## In-Zn-O in the amorphous phase (In:Zn at. ratio 1:3), Zn atom (bonded to 4 O; to 3 O without the defect; 2.35 Å from the defect) at an O vacancy (charge 0; the missing O was bonded to 2 In and 2 Zn; nearest metals In at 1.7 Å, Zn at 2.3 Å, In at 2.5 Å, Zn at 2.6 Å and Zn at 3.1 Å)
r²SCAN results
remark: such values missed their lab check; a learned potential made the glass; it may ionize in a larger cell; includes a lasting rearrangement of the glass; the sign means little, as η is near 1
⁶⁷Zn quadrupolar coupling constant C_Q: 20.1 MHz
EFG tensor asymmetry: 0.91